Simulation summary

DFT (PBEsol) gives randomly distributed substitutional Cl on Ru sites in RuAl [Pm-3m, No. 221] (12% of Ru sites, equivalent to 6.1 per 100 total lattice sites) (remark: many defects may have changed form on relaxing) a typical distance from Cl to the nearest Cl of 3.05 Å, a typical distance from Cl to the nearest Ru of 2.50 Å, a typical distance from Cl to the nearest Al of 2.36 Å, a typical distance from Ru to the nearest Ru of 2.94 Å, a typical distance from Ru to the nearest Al of 2.50 Å and a typical distance from Al to the nearest Al of 2.82 Å.